Simulation summary

Bi2 K1 Li4 Tl1 [#123] / r2SCAN shifted to the HSE06 gap / refractive index for 589 nm light polarised normal to the c axis 2.19 / refractive index n in the crystallographic c direction at λ = 589 nm 2.71
Br6 Cd1 Rb2 Sn1 [#148] / r2SCAN+rVV10 shifted to the HSE06 gap / refractive index for 589 nm light polarised normal to the c axis 2.21 / refractive index n in the crystallographic c direction at λ = 589 nm 2.15
Cl4 Cs1 Li1 Sr1 [#11] / r2SCAN+rVV10 shifted to the HSE06 gap / b-axis refractive index at 589 nm 1.66 / refractive index at 589 nm nearly normal to the bc plane 1.67 / refractive index (589 nm, 5° from c) 1.68
K3 Sb1 Sm2 Te6 [#12] / r2SCAN+rVV10 shifted to the HSE06 gap / refractive index at 589 nm normal to the ab plane 2.92 / refractive index along the a axis at 589 nm 3.54 / b-axis refractive index at 589 nm 3.54